DFT results

- Ni2Si (dinickel silicide) (Pnma, orthorhombic), single additional In atom, occupying a Si site after displacing its Si atom: r2SCAN Bader charge on In 0.57 e, μ(In) 0 μ_B, defect relaxation volume 27.3 Å³, d_min(In-Ni) 2.44 Å, d_min(In-Si) 2.74 Å
- hydroxylated (111)-oriented slab of bixbyite In2O3 with 3.4 bridged OH groups per nm², surface In atom (bonded to 5 O, and to N of the adsorbate; 1.1 Å below the adsorbate-free surface's top heavy atom; one of 2 alike) beside the adsorbed product of the step O-H* + Ti(NMe2)4 → O-Ti(NMe2)3* + HNMe2, surface coverage 0.56 nm⁻²: r2SCAN on r2SCAN+rVV10 geometries (remark: the product may have lower forms) Q_Bader of In (ground state) 1.89 e, net Bader charge of the core-ionized indium atom, core-hole charge included 2.30 e, initial-state ΔBE(In 3d5/2) range across like atoms (max − min) 0.09 eV